{"compound": "WF3", "space_group": "Pm-3m, cubic", "method": "r²SCAN+U", "energy gain of the FM state over the most stable alternative spin configuration [meV per magnetic atom]": -110}
{"compound": "BaOs4B4", "space_group": "P4_2/n, tetragonal", "method": "GGA-PBE", "modulus of rigidity [GPa]": 99, "E [GPa]": 260}
{"compound": "TiPtAl", "space_group": "P-62m, hexagonal", "method": "r²SCAN", "total magnetic moment per atom [μ_B/atom]": 0.0}
{"compound": "SbAsTe2I2", "space_group": "Cm, monoclinic", "method": "r²SCAN+rVV10", "formation energy [eV/atom]": -0.2}
{"compound": "NaLuHf2O6", "space_group": "Pmc2_1, orthorhombic", "method": "r²SCAN+rVV10", "mass density [g/cm^3]": 8.89, "decomposition energy ΔE_d (compound minus competing phases) [meV atom⁻¹]": 0, "cohesion energy [eV/atom]": 7.21}
{"compound": "Lu2ScCoC4", "space_group": "Immm, orthorhombic", "method": "r²SCAN", "volume per atom [A^3/atom]": 12}
{"compound": "MoFe3GaAl", "space_group": "P4/nmm", "method": "r²SCAN", "volume per atom [A^3/atom]": 13}
{"compound": "MoReN", "space_group": "P3m1", "method": "r²SCAN", "volume per atom [A^3/atom]": 12}